DFT results

r2SCAN run on NaLiCl2 in P4/mmm (remark: doubtful: the cell and its end members may not have kept one structure) finished: ΔH_mix relative to NaCl (Fm-3m) and LiCl (Fm-3m) = 34.89 meV atom⁻¹